Calculated properties

Cl_Si substitutional defect at the Σ5 (310)[001] symmetric tilt GB in NiSi₂ (fluorite), one solute atom per 0.92 nm²; r2SCAN (remark: not checked against measurements; the solute relaxes over 1 Å off that site); impurity segregation energy at the most favourable site with respect to a substitutional lattice site in bulk NiSi₂ (negative = exothermic): -1.84 eV